Simulation summary

r²SCAN shifted to the HSE06 gap gives K3Ca2BiO6 (space group C2/m) a refractive index n (λ → ∞) of 1.86, an ε_∞ of 3.47, a refractive index n (λ = 589 nm) of 1.92, a long-wavelength birefringence of 0.063, a double refraction for 589 nm light of 0.076 and a V_d of 18.
r²SCAN+U shifted to the HSE06 gap gives U3F12·H2O (space group Cm) a refractive index n (λ → ∞) of 1.61, an ε_∞ of 2.60, a refractive index n (λ = 589 nm) of 1.63, a long-wavelength birefringence of 0.003, a double refraction for 589 nm light of 0.003 and a V_d of 37.
r²SCAN shifted to the HSE06 gap predicts that monoclinic Sr2LaRuO6 (space group P2_1/c, monoclinic) has a refractive index n (λ → ∞) of 2.19, an ε_∞ of 4.81, a refractive index n (λ = 589 nm) of 2.31, a long-wavelength birefringence of 0.017, a double refraction for 589 nm light of 0.039 and a direct absorption edge (α = 1 μm⁻¹) of 3.00 eV.
r²SCAN shifted to the HSE06 gap gives monoclinic LaWN3 (space group C2/c, monoclinic) a refractive index n (λ → ∞) of 2.55, an ε_∞ of 6.48, a refractive index n (λ = 589 nm) of 2.70, a long-wavelength birefringence of 0.204, a double refraction for 589 nm light of 0.239 and a V_d of 13.